Within PBEsol, the (010) facet of InAl2B2As5 (space group Cm) (3.8 Å slab) is found to have an E_surf of 0.6 J/m^2.